With HSE06@PBE, we obtain for In3BP4 (space group P-43m) (at 0.5 GPa) a theoretical direct gap E_g,dir of 1.709 eV.
With DFT-PBE, we obtain for Li2BiNbO6 (space group R-3) ((0001) biaxial strain, ε = -0.5%) a theoretical direct gap E_g,dir of 1.549 eV.
Calculations on BaSnTi2O6 (space group P4mm) with B3LYP yield a theoretical direct gap E_g,dir of 3.783 eV.
Calculations on AgLiTa2O6 (space group Cmmm) with GW (G0W0@PBE) yield a theoretical direct gap E_g,dir of 2.973 eV.
With TPSS, we obtain for Mg2SiGeO6 (space group Cm) (+3.38% shear, axes [010] and [100]) a theoretical direct gap E_g,dir of 3.596 eV.
With HSEsol, we obtain for a two-dimensional (2D) nanosheet of SnGeO2 (uniaxial Δa/a_0 = +1.2%, with a the shortest lattice vector) a theoretical direct gap E_g,dir of 4.051 eV.
With PBE0@PBE, we obtain for HgMgS2 (space group P3m1) (+2% [0001] uniaxial strain) a theoretical direct gap E_g,dir of 2.326 eV.
With rVV10, we obtain for Pb2OS (space group P-4m2) a theoretical direct gap E_g,dir of 0.439 eV.
With rVV10, we obtain for MgGe2PbO5 (space group P3m1) (at 0.5 GPa) (remark: doubtful: the gap is so narrow that the bands may be crossed or inverted) a theoretical direct gap E_g,dir of 0.162 eV.
With DFT-PBE, we obtain for RbAgGeF6 (space group P3m1) (keeping the RbKGeF6 lattice) a theoretical direct gap E_g,dir of 3.007 eV.
Calculations on BaPbSn2O6 (space group P4/mmm) (-3% [110] uniaxial strain) with HSE06@PBE yield a theoretical direct gap E_g,dir of 3.097 eV.
With DFT-PBEsol, we obtain for WMoO6 (space group Cmm2) (+1.5% uniaxial strain along [001]) a theoretical direct gap E_g,dir of 0.797 eV.
With rev-vdW-DF2, we obtain for Al2B3N5 (space group Fmm2) a theoretical direct gap E_g,dir of 3.276 eV.
With HSEsol, we obtain for ScGa2AlO6 (space group R3) (+3% biaxial strain in (0001), no Poisson relaxation) a theoretical direct gap E_g,dir of 4.616 eV.
With DFT (r2SCAN), we obtain for Li8TiO6 (space group P63cm) a theoretical direct gap E_g,dir of 4.787 eV.
With DFT (r2SCAN), we obtain for Cd2HgSeTe2 (space group P3m1) ((0001) biaxial strain, ε = +1.5%) a theoretical direct gap E_g,dir of 0.164 eV.
With GLLB-SC, we obtain for cubic perovskite lead(II) titanate (keeping the BaTiO3 lattice) a theoretical direct gap E_g,dir of 3.129 eV.
Calculations on Zn5S3SeTe (space group Imm2) with hybrid DFT (HSE06) yield a theoretical direct gap E_g,dir of 2.196 eV.
Calculations on ZrTiN2Cl2 (space group Pmm2) with B3LYP yield a theoretical direct gap E_g,dir of 2.443 eV.
With hybrid DFT (HSE06), we obtain for Rb5CuSe3 (space group P-62m) a theoretical direct gap E_g,dir of 1.400 eV.
Calculations on GeSi5 (space group P3m1) (+2.25% biaxial strain in (0001), no Poisson relaxation) with GW (G0W0@PBE) yield a theoretical direct gap E_g,dir of 1.527 eV.
With PBE+D3(BJ), we obtain for Zn5S4Se (space group R3m) (-2.25% [11-20] uniaxial strain) a theoretical direct gap E_g,dir of 1.614 eV.
Calculations on titanium orthosilicate (space group F-43m) with GW (G0W0@PBE) yield a theoretical direct gap E_g,dir of 7.103 eV.
With HSE06@PBE, we obtain for Ga4N3P (space group P-6m2) a theoretical direct gap E_g,dir of 0.951 eV.